* Ta4GeC2N (space group P-6m2): r²SCAN Ta 5d projected DOS at the Fermi level (states/eV per Ta atom) 0.44, Ge 4s projected DOS at the Fermi level (states/eV per Ge atom) 0.012, Ge 4p projected DOS at the Fermi level (states/eV per Ge atom) 0.40, C 2p projected DOS at the Fermi level (states/eV per C atom) 0.094, N 2p projected DOS at the Fermi level (states/eV per N atom) 0.11
* CoIr2Al3 (space group P4/mmm, #123): r²SCAN Co 3d projected DOS at the Fermi level (states/eV per Co atom) 0.29, Ir 5d projected DOS at the Fermi level (states/eV per Ir atom) 0.14, Al 3p projected DOS at the Fermi level (states/eV per Al atom) 0.084
* Fe3SnV2(PO4)6 (space group P1, #1): r2SCAN+U Fe 3d projected DOS at the Fermi level (states/eV per Fe atom) 0.060, Sn 5s projected DOS at the Fermi level (states/eV per Sn atom) 0.00, Sn 5p projected DOS at the Fermi level (states/eV per Sn atom) 0.005, V 3d projected DOS at the Fermi level (states/eV per V atom) 3.81, P 3p projected DOS at the Fermi level (states/eV per P atom) 0.007, O 2p projected DOS at the Fermi level (states/eV per O atom) 0.037
* ScMnGa (space group Imma, #74): r²SCAN Sc 3d projected DOS at the Fermi level (states/eV per Sc atom) 0.80, Mn 3d projected DOS at the Fermi level (states/eV per Mn atom) 0.57, Ga 4s projected DOS at the Fermi level (states/eV per Ga atom) 0.030, Ga 4p projected DOS at the Fermi level (states/eV per Ga atom) 0.25
* MgRh6GeAs3 (space group P-6m2, #187): r²SCAN Rh 4d projected DOS at the Fermi level (states/eV per Rh atom) 0.58, Ge 4s projected DOS at the Fermi level (states/eV per Ge atom) 0.028, Ge 4p projected DOS at the Fermi level (states/eV per Ge atom) 0.15, As 4s projected DOS at the Fermi level (states/eV per As atom) 0.055, As 4p projected DOS at the Fermi level (states/eV per As atom) 0.29
* MgPd6Zn (space group P4/mmm): r²SCAN Pd 4d projected DOS at the Fermi level (states/eV per Pd atom) 1.09, Zn 3d projected DOS at the Fermi level (states/eV per Zn atom) 0.012
* La8MgZn2 (space group C2/m, #12): r²SCAN La 5d projected DOS at the Fermi level (states/eV per La atom) 0.99, La 4f projected DOS at the Fermi level (states/eV per La atom) 0.11, Zn 3d projected DOS at the Fermi level (states/eV per Zn atom) 0.013
* Cu2NiInS4 (space group I-42m, #121): r²SCAN Cu 3d projected DOS at the Fermi level (states/eV per Cu atom) 0.22, Ni 3d projected DOS at the Fermi level (states/eV per Ni atom) 0.56, In 5s projected DOS at the Fermi level (states/eV per In atom) 0.012, In 5p projected DOS at the Fermi level (states/eV per In atom) 0.028, S 3p projected DOS at the Fermi level (states/eV per S atom) 0.20
* ScTc2Be9 (space group P6_3/mmc, #194): r²SCAN Sc 3d projected DOS at the Fermi level (states/eV per Sc atom) 0.20, Tc 4d projected DOS at the Fermi level (states/eV per Tc atom) 0.83
* PdPtAgAu (space group R3m, #160): r²SCAN Pd 4d projected DOS at the Fermi level (states/eV per Pd atom) 1.17, Pt 5d projected DOS at the Fermi level (states/eV per Pt atom) 0.82, Ag 4d projected DOS at the Fermi level (states/eV per Ag atom) 0.043, Au 5d projected DOS at the Fermi level (states/eV per Au atom) 0.085
* LaMgRh2Ga2 (space group P-3m1, #164): r²SCAN La 5d projected DOS at the Fermi level (states/eV per La atom) 0.57, La 4f projected DOS at the Fermi level (states/eV per La atom) 0.073, Rh 4d projected DOS at the Fermi level (states/eV per Rh atom) 0.34, Ga 4s projected DOS at the Fermi level (states/eV per Ga atom) 0.032, Ga 4p projected DOS at the Fermi level (states/eV per Ga atom) 0.36
* CaAg2Al2 (space group I4/mmm): r²SCAN Ca 3d projected DOS at the Fermi level (states/eV per Ca atom) 0.49, Ag 4d projected DOS at the Fermi level (states/eV per Ag atom) 0.076, Al 3p projected DOS at the Fermi level (states/eV per Al atom) 0.59
* Y2Ir4GaSi3 (space group P-4m2): r²SCAN Y 4d projected DOS at the Fermi level (states/eV per Y atom) 0.74, Ir 5d projected DOS at the Fermi level (states/eV per Ir atom) 0.43, Ga 4s projected DOS at the Fermi level (states/eV per Ga atom) 0.032, Ga 4p projected DOS at the Fermi level (states/eV per Ga atom) 0.47, Si 3p projected DOS at the Fermi level (states/eV per Si atom) 0.37
* FrAuSn2 (space group Cmcm, #63): r²SCAN Au 5d projected DOS at the Fermi level (states/eV per Au atom) 0.040, Sn 5s projected DOS at the Fermi level (states/eV per Sn atom) 0.011, Sn 5p projected DOS at the Fermi level (states/eV per Sn atom) 0.28
* Ni2CoGe (space group P4/mmm, #123): r²SCAN Ni 3d projected DOS at the Fermi level (states/eV per Ni atom) 0.43, Co 3d projected DOS at the Fermi level (states/eV per Co atom) 0.47, Ge 4s projected DOS at the Fermi level (states/eV per Ge atom) 0.018, Ge 4p projected DOS at the Fermi level (states/eV per Ge atom) 0.15
* Hf2Ni9Cu (space group P4/mmm, #123): r²SCAN Hf 5d projected DOS at the Fermi level (states/eV per Hf atom) 0.24, Ni 3d projected DOS at the Fermi level (states/eV per Ni atom) 0.53, Cu 3d projected DOS at the Fermi level (states/eV per Cu atom) 0.34